First-principles data

Crystal, Symmetry, Method, Result
Sc5Pd4Si6, #71, r2SCAN, elastic stiffness C44 81.5 GPa; elastic stiffness C55 74.7 GPa; elastic stiffness C66 80.2 GPa
Hg2SnS2Br2, #14, r²SCAN+rVV10, elastic stiffness C46 1.1 GPa
Ir4Ga8B, #142, r2SCAN, elastic stiffness C11 289 GPa; elastic stiffness C12 146 GPa; elastic stiffness C13 123 GPa; elastic stiffness C33 281 GPa; elastic stiffness C44 84.6 GPa; elastic stiffness C66 101 GPa
Tl2SeBr2Cl4, #87, r²SCAN+rVV10, elastic stiffness C11 40.4 GPa; elastic stiffness C12 10.2 GPa; elastic stiffness C13 18.2 GPa; elastic stiffness C33 29.3 GPa; elastic stiffness C44 11.2 GPa; elastic stiffness C66 6.2 GPa
Y4Co7Si6, #229, r2SCAN, elastic stiffness C11 212 GPa; elastic stiffness C12 77.0 GPa; elastic stiffness C44 104 GPa
CaPS4, #2, r²SCAN+rVV10, elastic stiffness C24 4.5 GPa; elastic stiffness C25 -3.0 GPa; elastic stiffness C26 -5.4 GPa; elastic stiffness C34 7.6 GPa; elastic stiffness C35 2.0 GPa; elastic stiffness C36 -3.7 GPa
Y3MnAlS7, P63, r2SCAN, elastic stiffness C11 112 GPa; elastic stiffness C12 34.0 GPa; elastic stiffness C13 42.9 GPa; elastic stiffness C33 103 GPa; elastic stiffness C44 41.8 GPa
TiP2S8, #118, r²SCAN+rVV10, elastic stiffness C11 49.7 GPa; elastic stiffness C12 18.0 GPa; elastic stiffness C13 8.7 GPa; elastic stiffness C33 17.8 GPa; elastic stiffness C44 3.3 GPa; elastic stiffness C66 13.4 GPa